Simulation summary

HSE06 ΔSCF on r2SCAN geometries run on rutile O2Ti [P42/mnm, no. 136], Zn on the Ti site, charge -2, atom: Ti with 6 O at 1.88 to 2.00 Å, 2.9 Å from the defect (remark: such values missed their lab check, which had only other elements) finished: Ti 2p core-level shift (CLS) referenced to the ideal bulk crystal = -0.22 eV
PBEsol ΔSCF on r2SCAN geometries run on monoclinic HfO2(010) between TiN(001) electrodes with 3.7 more O per nm², Ti atom (bonded to 5 N at 2.00 to 2.12 Å and 1 O at 2.18 Å; bonded to the added O; 2.1 Å into the electrode from the electrode's outer plane) at O on N's site (4.2 Å into the electrode from the electrode's outer plane) in a stack (remark: atoms' shifts narrowly missed their lab check; one small model of the interface) finished: Ti 2p core-level shift relative to the same atom in the defect-free structure = -0.02 eV, Ti 2p chemical shift due to initial-state effects, relative to the same atom in the defect-free system = 0.07 eV, final-state term of ΔEB(Ti 2p) relative to the same atom in the defect-free model = -0.09 eV